{"formula": "clean Mo(110)", "case": "surface Mo atom (bonded to H and 10 Mo, and to P of the adsorbate; level with the adsorbate-free surface's top heavy atom; one of 3 alike) beside reacted PH3 (split into P (on Mo) and 3 × H (on Mo)), surface concentration Γ = 0.89 nm⁻²", "xc": "r²SCAN ΔSCF on r²SCAN+rVV10 geometries", "remark": "its lab check passed, but had no case like this; other products may be lower", "core-level Mo 3d5/2 binding energy (from the Fermi level, calibrated to one measured line) [eV]": 227.85, "core-level Mo 3d5/2 binding-energy shift (relative to the substrate's own line) [eV]": -0.04, "initial-state part of the Mo 3d5/2 shift (relative to the substrate's own line) [eV]": 0.02, "final-state (screening) part of the Mo 3d5/2 shift (relative to the substrate's own line) [eV]": -0.06}